Computed values

## diamond cubic elemental silicon, Pt_Si–Se_Si pair, charge 0, spin 1, about C3v symmetry, nucleus: Si with 3 Si at 2.34 to 2.36 Å and 1 Se at 2.42 Å, 3.92 Å from the atom with the most spin, mean of 3 alike
HSE06 results
remark: the ground state is unsure; sensitive to the k-mesh; rough, as it's sensitive to the k-mesh; the isotropic part lacks core polarization
²⁹Si isotropic hf coupling (A_xx + A_yy + A_zz)/3: -4.25 MHz
anisotropic part b of the silicon-29 hyperfine interaction (where A∥ = a + 2b): -0.83 MHz